CrPS3Te (C2/m, monoclinic), 2D sheet, N = 2 layers by DFT-r2SCAN → electron effective mass 0.42 m_0